First-principles data

PbNi3(P2O7)2 in P21/c, No. 14 by r2SCAN+U → calculated band gap 4.22 eV
GaAl2C in P63/mmc, No. 194 by HSE → calculated band gap 0.00 eV